C$_{12}$H$_{10}$Cl$_{2}$HgN$_{2}$O$_{4}$ (space group P-1), under 1 GPa pressure / rVV10 (remark: doubtful) / harmonic mean of the directional hole effective masses: 2.007 m_e
HfO2 (space group Pmn21), +1.12% shear strain between [100] and [010] / GGA-PBEsol (remark: doubtful) / harmonic mean of the directional hole effective masses: 3.310 m_e
Hg3PI3 (space group Pm) / LDA / harmonic mean of the directional hole effective masses: 0.178 m_e
Be$_{2}$Zn$_{2}$STe$_{3}$ (space group Pmm2) / LDA / harmonic mean of the directional hole effective masses: 0.278 m_e